When O8SiSn3 [No. 148] is calculated with DFT-PBE, the effective mass of electrons is 0.15 mₑ.
We ran PBEsol+D3 on demicheleite-(I) (BiIS) and found that its effective mass of electrons is 0.27 mₑ.
We ran vdW-DF-cx on Mg2Zn3O5 [I-4m2] and found that its effective mass of electrons is 0.24 mₑ.
When GeHf2O8Sn [No. 71] (under biaxial strain of -0.8% in the (001) plane) is calculated with r2SCAN+rVV10, the effective mass of electrons is 0.38 mₑ.
We ran revTPSS on HfO6Sr2Zr [No. 87] and found that its effective mass of electrons is 0.66 mₑ.
We ran WC on Al4PSb3 [No. 215] (uniaxial strain ε = +3% along [111]) and found that its effective mass of electrons is 0.20 mₑ.
We ran DFT-PBEsol on defect chalcopyrite Ga2HgSe4 (uniaxial strain ε = -0.75% along [001]) and found that its effective mass of electrons is 0.10 mₑ.
When Al2NP [No. 187] is calculated with DFT-r2SCAN, the effective mass of electrons is 0.21 mₑ.
As measured, unstrained O2Ti (anatase, I41/amd) has an electron mass of 1 m_e (approximate). We ran DFT-PBEsol on bronze-phase O2Ti (uniaxial strain ε = +1.5% along [010]) and found that its effective mass of electrons is 2.21 mₑ.
We ran WC on InN3ScY [No. 12] (under 4 GPa) and found that its effective mass of electrons is 0.39 mₑ.
We ran DFT-r2SCAN on Ca2O6SiTi [No. 225] (under biaxial strain of +4.5% in the (001) plane) and found that its effective mass of electrons is 1.24 mₑ.
When BiSbTe3 [No. 9] is calculated with DFT-PBEsol (remark: doubtful: the gap is so narrow that the bands may be inverted), the effective mass of electrons is 0.31 mₑ.
When Cs2Ge2Cl3Br3 [Cm] (+2.4% biaxial strain in the (001) plane) is calculated with DFT-PBEsol, the effective mass of electrons is 0.12 mₑ.
We ran DFT-PBEsol on InO3Sc [No. 161] and found that its effective mass of electrons is 0.39 mₑ.
When Na4SSe [P4/mmm] (+1% biaxial strain in the (001) plane) is calculated with DFT (LDA), the effective mass of electrons is 0.24 mₑ.
We ran DFT-PBEsol on AlBiO3 [No. 160] and found that its effective mass of electrons is 0.29 mₑ.